Q: What does r2SCAN+rVV10 give for the (001) surface of Cs2WO4 (space group Pnma)?
A: The ionization energy is 5.72 eV.

Q: What does DFT-r2SCAN give for Na<sub>3</sub>Ga(PO<sub>4</sub>)<sub>2</sub> (space group P-1)?
A: The extraction voltage of the most weakly bound Na atom is 4.84 V, the negative of the relaxation volume of the lowest-energy Na vacancy is -1.0 Å3, the binding energy of the most easily removed Na atom is 4.84 eV, the change in total magnetization of the cell upon extraction of one sodium atom is 1 Bohr magnetons and the onset potential for sodium extraction is 4.84 V.

Task: estimate the DFT-r2SCAN result for Sc<sub>2</sub>Ti<sub>2</sub>ON<sub>2</sub> (space group R-3m).
Answer: theoretical band gap 0.00 eV

Task: estimate the DFT-r2SCAN result for KLa<sub>2</sub>AlTa<sub>2</sub>O<sub>10</sub> (space group C2/c).
Answer: theoretical band gap 3.16 eV